Simulation summary

The (100) face of In₅AsSb₄ in I4̄ (film thickness 10.2 Å) was studied in WC (remark: doubtful: the cells may differ in a second way, such as a distortion that only some of them made, so their differences needn't come from the stated change), where its calculated direct band gap equals 0.894 eV. The (100) face of Mg₂Cd₃Se₂Te₃ in I4̄m2 (film thickness 8.9 Å) was studied in r2SCAN+D4, where its calculated direct band gap equals 2.044 eV. An isolated sheet of Sr₂ZnO₂I₂ in I4/mmm (1 layer thick) was studied in rVV10, where its calculated direct band gap equals 2.630 eV. The (001) face of La₂GaN₃ in C2/c (film thickness 11.9 Å) was studied in HISS, where its calculated direct band gap equals 2.964 eV. The (110) face of Y₂ScInN₄ in Pmm2 (film thickness 8.4 Å) was studied in HSEsol, where its calculated direct band gap equals 1.030 eV. Within HISS, the (101̄0) face of Sr₂MgS₃ in P3̄m1 (film thickness 10.5 Å) is found to have a calculated direct band gap of 2.817 eV. The (010) face of In₃Ga₂P₂As₃ in Cm (film thickness 6.2 Å) was studied in HISS, where its calculated direct band gap equals 1.613 eV. Within PBE0@PBE, K₂HOBr in P2₁/m is found to have a calculated direct band gap of 6.060 eV. Within DFT-LDA, the (100) face of Ga₅PAs₄ in Imm2 (film thickness 4.0 Å) is found to have a calculated direct band gap of 1.646 eV. When GaP0.2As0.8 (alloy, F-43m) is measured, the band gap is 1.67 eV (polycrystal, 1e+17 carriers per cm³, 300 K, direct, electroreflectance). An isolated sheet of Bi₂S₂Se in R3̄m (2 ML) was studied in r2SCAN+D4, where its calculated direct band gap equals 1.210 eV. An isolated sheet of HfZr₃S₈ in P2/m (1 layer thick) was studied in HSE06+D3(BJ), where its calculated direct band gap equals 2.039 eV and its hole eff. mass (directional harmonic avg.) equals 0.268 m₀. Within HSE06 hybrid DFT, InAl3PAs3 in P3m1 is found to have a calculated direct band gap of 1.836 eV.